DFT-HSE06 run on cubic Y2O3 (Ia-3), Ge on Y's site next to Ge on Y's site, in its lowest form at each charge (remark: it may have changed its form; not checked against measurements) finished: change in defect formation energy at +2% biaxial strain in the (001) plane, most favorable orientation, charge state -2, Fermi level at the VBM = -468 meV
DFT-HSE06 run on diamond cubic elemental silicon, defect pair of a substitutional Pd dopant and an interstitial H atom (Pd_Si–Hᵢ), most stable geometry for each charge state (remark: the spin is unsure; it may have changed its form) finished: change in defect formation energy at +2% biaxial strain in the (001) plane, most favorable orientation, charge state -1, Fermi level at the VBM = -447 meV